Formula; Space group; Method; Result
HfZr2Ni3PdAs4; Pm; DFT-r2SCAN; g(EF) 0.13 per eV per atom
Fr2CdSe2; Ibam, No. 72; r2SCAN+rVV10; enthalpy of formation -1.17 eV atom⁻¹
La6Sb3P2Te; C2/m; r2SCAN+rVV10; "unscreened Drude plasma energy 2.62 eV; lowest principal unscreened plasma frequency 2.45 eV; energy of the lowest plasmon mode 0.75 eV; onset of interband transitions 0.87 eV; width of the transparency window above the plasmon 0.13 eV; percentage of solar radiation absorbed by an opaque slab 66 %"
CaCoRhB2; I-4m2; DFT-r2SCAN; compression modulus 101 GPa
Gd2(CO3)3; I213; DFT-r2SCAN; μ_Gd 6.90 μB
Ca2CoZrO6; P21/c; r2SCAN+U; "Co 3d electron count per atom (filled states) 6.9; barycentre of the filled part of the Co 3d band referenced to the valence band edge Ev -3.48 eV; Zr 4d electron count per atom (filled states) 1.9; barycentre of the filled part of the Zr 4d band referenced to the valence band edge Ev -3.01 eV; O 2p electron count per atom (filled states) 5.1; barycentre of the filled part of the O 2p band referenced to the valence band edge Ev -2.02 eV"
ScTi3As2; I4mm, No. 107; DFT-r2SCAN; enthalpy of formation -1.01 eV atom⁻¹
Ba3In2O5Te; P4/mmm, No. 123; DFT-HSE06; calculated band gap 0.70 eV
Ba3SrZn2; P4/mmm; DFT-r2SCAN; "dNN(Ba–Zn) 3.48 Å; closest Sr–Sr contact distance 4.14 Å"
K2PdBi2; Cmcm, No. 63; r2SCAN+rVV10; "C44 12.9 GPa; C55 9.6 GPa; C66 12.7 GPa"
Zr6AgZn5; Immm; DFT-r2SCAN; enthalpy of formation -0.25 eV atom⁻¹
MoZn2; Fd-3m, No. 227; DFT-r2SCAN; enthalpy of formation -0.02 eV atom⁻¹
Mg3Pd4In2; P-3m1; DFT-r2SCAN; enthalpy of formation -0.63 eV atom⁻¹
Au4Sn; C2/m, No. 12; DFT-r2SCAN; "optical dielectric constant (real part, 633 nm) -21; absorptive part ε2 of the complex permittivity for 633 nm light 19"
Hf6VAs2; P-62m; DFT-r2SCAN; enthalpy of formation -0.56 eV atom⁻¹
K2SrZn2H8; R-3m, No. 166; DFT-r2SCAN; cell volume per atom 13.9 Å^3/atom